## Mn3Rh2Se8 (C2/m)
r2SCAN meta-GGA results
remark: not the ground state
mean nearest-neighbour (NN) distance of rhodium for a coordination number of 6: 2.505 Å